Calculations on Cu2InGaTe4 (I-4) with r2SCAN+rVV10 yield a volume of 28.4 Å³ per atom.